DFT results

ZnSnSb2 (zinc tin antimonide) (space group I-42d) by PET-OMAD-S (machine-learned potential) => formation energy -0.02 eV per atom
Cs4Ag2TaNbSe8 (space group F222) by GGA-PBEsol => formation energy -0.94 eV per atom
Ag-Cu compound Ag5Cu3 (space group P4/mmm) by r²SCAN => formation energy 0.09 eV per atom
AgCd2GaSe4 (space group I-42m) by GGA-PBEsol => formation energy -0.49 eV per atom
Cs2K2Cd4AsP3 (space group Cm) by TM (remark: doubtful: it includes the strain energy of another functional's geometry) => formation energy -0.31 eV per atom
Sn4SiGe5 (space group Cm) by r²SCAN => formation energy 0.06 eV per atom
KNdTe2 (potassium neodymium telluride) (space group R-3m) by BEEF-vdW (remark: doubtful: it includes the strain energy of another functional's geometry) => formation energy -1.43 eV per atom
AuGeP (space group P3m1) by optB86b-vdW => formation energy 0.07 eV per atom
tetragonal zircon BiVO4 (space group I4_1/amd) by revTPSS (remark: doubtful: it includes the strain energy of another functional's geometry) => formation energy -1.89 eV per atom
Lu2Ga (space group I4/mmm) by r²SCAN => formation energy -0.43 eV per atom
In3GaP3Sb (space group Pm) by AM05 => formation energy -0.15 eV per atom
MgY2SnO6 (magnesium yttrium tin oxide) (space group R-3) by HSE (remark: doubtful: it includes the strain energy of another functional's geometry) => formation energy -2.92 eV per atom
BaCu2GaGe (barium copper gallium germanide) (space group I-4m2) by HSE (remark: doubtful: it includes the strain energy of another functional's geometry) => formation energy -0.19 eV per atom
LiCuC2 (lithium copper carbide) (space group P4/mmm) by RPA@r2SCAN => formation energy 0.24 eV per atom
Tl2PbCl6 (space group P-3m1) by GGA-PBEsol => formation energy -0.86 eV per atom
LiZnAs (space group P63mc) by r²SCAN => formation energy -0.61 eV per atom
RbBC (space group P6_3/mmc) by RPA@r2SCAN => formation energy 0.31 eV per atom
RbHgScF6 (rubidium mercury scandium fluoride) (space group P312) by SevenNet-0 (machine-learned potential) => formation energy -2.85 eV per atom
AgZnHgI5 (silver zinc mercury iodide) (space group P1) by MACE-MPA-0+D3(BJ) (machine-learned potential) => formation energy -0.62 eV per atom
Hf2WSb (space group P4/mmm) by r²SCAN => formation energy -0.21 eV per atom
RbAg3Se2 (space group P-3m1) by PET-MAD-S 1.6 (machine-learned potential) => formation energy -0.50 eV per atom
Hf2Zn2Sn (space group Cmmm) by r2SCAN+rVV10+SOC => formation energy -0.32 eV per atom
ordered MgS0.8Se0.2 (space group I4/mmm) by GGA-PBEsol => formation energy -1.44 eV per atom
orthorhombic MgSiN2 (space group Pna21) by r2SCAN+D3(BJ) => formation energy -1.43 eV per atom
HfMoS3Te (space group P3m1) by DFT-LDA (remark: doubtful: it includes the strain energy of another functional's geometry) => formation energy -0.98 eV per atom
YGe2TaO8 (space group I-4m2) by GAM (remark: doubtful: it includes the strain energy of another functional's geometry) => formation energy -2.07 eV per atom
Pb3Sn2Se2Te3 (space group R3m) by GGA-PBEsol => formation energy -0.40 eV per atom
TaPt2S3Se3 (space group Cm) by rev-vdW-DF2 (remark: doubtful: it includes the strain energy of another functional's geometry) => formation energy -0.55 eV per atom
YIrNiP2 (yttrium iridium nickel phosphide) (space group I-4m2) by GGA-PBEsol => formation energy -1.00 eV per atom
In3BP2Sb2 (space group Pmm2) by PET-MAD-S 1.6 (machine-learned potential) => formation energy 0.04 eV per atom
V6PdSi (vanadium palladium silicide) (space group Pm-3) by r²SCAN => formation energy -0.30 eV per atom
Hf2SnTe3H6 (space group Cm) by DFT-LDA (remark: doubtful: it includes the strain energy of another functional's geometry) => formation energy -0.28 eV per atom